Task: estimate the RPBE//rev-vdW-DF2 result for the H-elimination step cyclo[C(CH₃)CH(O)CHCCH]* → cyclo[C(CH₃)CCCHCH(O)]* + H* on an Ir(100) slab.
Answer: forward barrier Ea,fwd, referenced to the adsorbed reactant 0.51 eV

Q: What does r2SCAN ΔSCF on r2SCAN+rVV10 geometries give for an O atom (bonded to H and C, and to Zr of the surface; donating an H bond to O) of intact adsorbed CF3COOH on bare, unpassivated (-111) surface of the monoclinic polymorph of ZrO₂ (coverage = 0.75/nm2) (remark: not checked against measurements; at best metastable, as a reacted form is lower; a bond of the surface opens)?
A: The O 1s binding energy shift relative to O bonded to H and C in gas-phase CF₃COOH is -3.43 eV, the ΔEB^IS(O 1s) with respect to O bound to H and C in gaseous CF₃COOH is -1.14 eV and the core-hole screening contribution to the O 1s binding-energy shift relative to O bonded to H and C in gaseous CF₃COOH is -2.29 eV.